First-principles data

PBE+U predicts that Li$_2$FeC$_2$O$_6$ (No. 14) has a maximum site-projected spin moment of 3.750 μB.